First-principles data

## β-gallium oxide [C2/m], defect pair of the hydrogen interstitial and a vacant gallium site (H_i–Va_Ga), charge -1, spin 1/2, on the Ga site with 4 O at a mean 1.84 Å, about Cs symmetry
DD-PBE0 on HSE06 geometries results
integrated spin density summed over all Ga sites: -0.02 electrons
integrated spin density summed over all H sites: 0.00 electrons
integrated spin density summed over all O sites: 1.02 electrons

## reaction acac* + HI* → Hacac* + I* on Ru(0001), Hacac: acetylacetone (enol), acac: acetylacetonate
rev-vdW-DF2 results
remark: this method missed its lab check; a lower minimum lies just before the saddle; the top lies below the separated reactants or products
transition-state energy relative to the separately adsorbed reactants: -0.10 eV

## amorphous Al2O3 with 7.2 OH per nm², O atom (bonded to C and Hf; accepting an H bond from O; one of 2 alike) of intact adsorbed Hf(OMe)4, coverage 0.90 per nm²
r²SCAN ΔSCF on r²SCAN+rVV10 geometries results
remark: not checked against measurements; one small patch, and a learned potential made the glass; the surface is metastable, as it has a lower form; partly dissociated, with a bond stretched by over 18%; a bond of the surface opens
binding-energy shift ΔE_b of the O 1s photoemission peak, with O attached to C and Hf in gaseous hafnium(IV) methoxide as the reference: -1.09 eV
initial-state part of the O 1s shift (relative to O bonded to C and Hf in gaseous Hf(OMe)4): -0.14 eV
final-state (screening) part of the O 1s shift (relative to O bonded to C and Hf in gaseous Hf(OMe)4): -0.95 eV

## monolayer MoS2, 1.40 nm² cell
r²SCAN+rVV10 results
highest occupied state of the slab relative to the vacuum level: -6.16 eV
lowest unoccupied state of the slab, referenced to the vacuum level: -4.40 eV

## the gas-phase ligand exchange Ni(CH2CHCH2)Cp + BH3 → NiHCp + BH2CH2CHCH2
r²SCAN-D4//ωB97X-D3(BJ) results
remark: not checked against measurements
TS enthalpy at 298 K relative to separated reactants (singlet pathway, step 1 of 2): 7.7 kJ mol⁻¹

## Si(OSiH3)(OH)2–OH in aqueous solution, before any attack on the bond shown by the dash
ωB97M-V/SMD//B3LYP-D4 results
Si-O WBO (bond to leaving group): 0.75
q_IAO(central Si): 1.97 e
leaving-oxygen IAO charge: -0.91 e
highest occupied orbital eigenvalue ε_H: -11.136 eV
LUMO energy (may be a diffuse state): 0.590 eV

## I substituting for one Rh atom at a depth of 0.2 Å in Al/Rh-terminated RhAl(110), I relaxes off the site
rev-vdW-DF2 results
height of I relative to the top atomic plane of the clean surface: 1.90 angstrom
distance of I from the ideal lattice position: 2.38 angstrom
nearest I–Rh separation: 2.75 angstrom
nearest I–Al separation: 2.94 angstrom
partial charge on I from Bader analysis: -0.48 e
maximum host-atom displacement: 0.10 angstrom

## nitrogen at the Σ11 [1-10](332) symmetrical tilt grain boundary in body-centered cubic molybdenum, interstitial, 1.07 solute atoms per nm²
LAK + Landauer transport results
remark: the same calculation in r2SCAN missed its lab check on pure metals' clean boundaries; may not be converged
excess specific resistance relative to the clean boundary: 0.023 fΩ m²
specific resistance (resistance × area): 0.980 fΩ m²
mean probability of electron backscattering at the interface: 53.2 %
area-normalised Landauer conductance, G/A: 0.5421 ×10¹⁵ S/m²

## gaseous WHF⁻, quartet, anion of: fluorohydridotungsten
ωB97X-D3(BJ) results
remark: a ground state's spin is unsure
ZPVE: 0.164 eV

## gaseous ZrOF, name: fluorooxozirconium
ωB97M-V without VV10//ωB97X-D3(BJ) results
dipole moment μ: 4.57 D

## an isolated pair of neutral Ne and Mn atoms, lowest electronic state found, classical scattering by the repulsive part of the potential, Mn striking Ne at rest, by laboratory energy
scalar-relativistic r²SCAN results
remark: not checked against measurements
nuclear contribution to the stopping cross section at 372 eV: 377 eV Å²
nuclear contribution to the stopping cross section at 1117 eV: 604 eV Å²
nuclear contribution to the stopping cross section at 3722 eV: 960 eV Å²
nuclear contribution to the stopping cross section at 11167 eV: 1300 eV Å²

## H2O on an isolated monolayer of WS2, coverage 0.72 per nm², intact
r²SCAN+rVV10 results
shortest non-bonded adsorbate H to surface S distance: 2.80 angstrom
largest change in oxygen-hydrogen bond length on adsorption: 0.002 angstrom

## bare WC(0001), ending in W, reaction Hf(NMe2)4 → Hf(NMe2)3* + NMe2* (Hf(NMe2)4 = tetrakis(dimethylamido)hafnium), 0.88 nm² cell
r²SCAN+rVV10 results
remark: not checked against measurements
E(adsorbed products) − E(separated reactants): -3.37 eV

## aqueous half-reaction [MoCl(OH)3(H2O)2] + H⁺ + e⁻ ⇌ [MoCl(OH)2(H2O)3]
LC-ωPBE-D3(BJ)/SMD//B3LYP-D4 with no outer waters results
remark: the same calculation in ωB97M-V/SMD missed its lab check; the method's mean absolute error on like measurements is 0.44 V
standard reduction potential on the SHE scale: -0.22 V

## bare, unpassivated (-111) surface of the monoclinic polymorph of HfO2, C atom (bonded to 3 H and Si; one of 6 alike) of intact adsorbed SiMe3(NHSiMe3), coverage 0.76 per nm²
r²SCAN ΔSCF on r²SCAN+rVV10 geometries results
remark: its lab check passed, but had no case like this; at best metastable, as a reacted form is lower
binding energy E_b of the carbon 1s level with respect to the vacuum level of the surface without adsorbates (calibrated to one measured line): 289.87 eV

## SiH2OC(CH3)(CHC(CH3)(O))* → SiHOC(CH3)(CHC(CH3)(O))* + H* on Rh(211)
harmonic transition-state theory on RPBE//rev-vdW-DF2 results
remark: a bond is so stretched that an adsorbate may be little more than its pieces
log10 of the site-normalized backward rate constant in s⁻¹ at unit coverages, 300 °C: 8.0